Compound & System & Theory & Remark & Result \\
\hline
H$_{2}$ adsorbed on the Ni/Si-terminated NiSi(111) surface & - & detailed balance with unit sticking on optB88-vdW//rev-vdW-DF2 & the same calculation in rev-vdW-DF2 missed its lab check on binding energies & lg(k$_{des}$/s⁻¹) at T = 200 °C 10.8; lg(k$_{des}$/s⁻¹) at T = 300 °C 10.7; lg(k$_{des}$/s⁻¹) at T = 400 °C 10.7 \\
SiO$_{2}$(101) (α-cristobalite, 4.9 single silanols/nm²) & band of the rock of CH3 bonded to N (the 3rd highest in wavenumber of 3 such; 4 modes per cell) at the reacting site before the step O-Hf(C5H5)(NMe2)2* → O-HfH(C5H5)(NMe2)* + MeN=CH2 (earlier: HfCp(NMe2)3 binds at O-H and loses NMe2 as HNMe2), 1.6 nm² cell & r2SCAN+rVV10 & - & band composition (share of the assigned motion) 70 % \\